{"formula": "a-InGaZnO (In:Ga:Zn = 1:2:1)", "case": "Ga atom (bonded to 5 O at 1.84 to 2.32 Å), defect-free, melt-quenched sample 3", "xc": "r²SCAN with semicore states", "remark": "such values missed their lab check; a learned potential made the glass", "⁷¹Ga C_Q [MHz]": -17.0}